- Si(100)-(2×1), with one Cl on each dimer atom, F atom (bonded to Si of the surface; 2.0 Å below the adsorbate-free surface's top heavy atom) of reacted XeF2 (split into Xe (with no bond to the surface) and 2 × F (on Si)), coverage 0.85 per nm²: HSE06 ΔSCF on r2SCAN+rVV10 geometries (remark: its lab check passed, but had no case like this; other products may be lower) fluorine 1s ionisation energy referred to the adsorbate-free surface's vacuum level after calibration against a single measured line 691.02 eV
- bare, flat fcc Ir(322) surface, (1×1) surface cell: r2SCAN (remark: not checked against measurements) R_inter (fraction of electrons reflected into another band) 0.41
- HfZrO4 (Cmmm), Er on Zr's site: r2SCAN number of unpaired electrons outside 4f shells in charge state 0 1, number of unpaired electrons outside 4f shells in charge state -1 0.0
- hexagonal 2H-WSe2 (P63/mmc) with Se sites 1.56% occupied by As (5.0×10²⁰ dopants/cm³), bulk layered host at its undoped r2SCAN+rVV10 lattice constants, regularly spaced neutral dopants, without spin-orbit effects: r2SCAN on r2SCAN+rVV10 geometries (remark: not checked against measurements; the sampled k-points may miss some valleys) distance of E_F below the VB edge 0.227 eV, Fermi level position below the conduction band minimum 1.327 eV